trigonal Al3Cu2 (P-3m1), substitutional sodium on the aluminum site (NaAl) (11-fold site), 1/27 substitution by DFT-r2SCAN -> electronic DOS in a window of about ±0.4 eV centered on the Fermi energy 0.233 states/eV per atom
tetragonal AgRh4La2Sb3 (P-4m2) by vdW-DF3-opt2 (remark: doubtful: the average over energy may be far from the value at the Fermi level itself, and can even change the other way) -> electronic DOS in a window of about ±0.4 eV centered on the Fermi energy 0.643 states/eV per atom
Ti4Si3Ge (P2/m), As substituting for Si (site 1 of 3), 16.7% As by HSEsol -> electronic DOS in a window of about ±0.4 eV centered on the Fermi energy 0.391 states/eV per atom
tetragonal In2Ru2LaB (P4/mmm), neutral lanthanum-site vacancy (VLa), 24-atom supercell by DFT-r2SCAN -> electronic DOS in a window of about ±0.4 eV centered on the Fermi energy 0.459 states/eV per atom
tetragonal Y8Ge5S (I-4), substitutional antimony on the germanium site (SbGe) (site 2 of 2), 1/10 substitution by BEEF-vdW (remark: doubtful: the cells may differ in a second way, such as a distortion that only some of them made, so their differences needn't come from the stated change) -> electronic DOS in a window of about ±0.4 eV centered on the Fermi energy 0.693 states/eV per atom
L12 TiPt3 (Pm-3m), Ge substituting for Pt, 1 in 24 by HSE03 -> electronic DOS in a window of about ±0.4 eV centered on the Fermi energy 0.669 states/eV per atom
cubic AlNiPtMg (F-43m), neutral platinum-site vacancy (VPt), 32-atom supercell by v2-sregTM -> electronic DOS in a window of about ±0.4 eV centered on the Fermi energy 0.449 states/eV per atom
Zr5Pb3Sb (P63/mcm) by r2SCAN+rVV10 -> electronic DOS in a window of about ±0.4 eV centered on the Fermi energy 0.458 states/eV per atom
trigonal Al2NbTi3C2 (P3m1) by DFT-r2SCAN -> electronic DOS in a window of about ±0.4 eV centered on the Fermi energy 0.359 states/eV per atom
Y8GaSe4S3 (R-3m), I substituting for Se (site 2 of 2), 1 in 8 by r2SCAN+SOC -> electronic DOS in a window of about ±0.4 eV centered on the Fermi energy 0.351 states/eV per atom
Pt5Cu6Zn (Immm), neutral Pt vacancy (site 2 of 3), 36-atom cell by DFT-PBEsol (remark: doubtful: the average over energy may be far from the value at the Fermi level itself, and can even change the other way) -> electronic DOS in a window of about ±0.4 eV centered on the Fermi energy 0.628 states/eV per atom
tetragonal ZnPd6W (P4/mmm), neutral tungsten-on-zinc antisite (WZn), 32-atom supercell by HISS -> electronic DOS in a window of about ±0.4 eV centered on the Fermi energy 0.468 states/eV per atom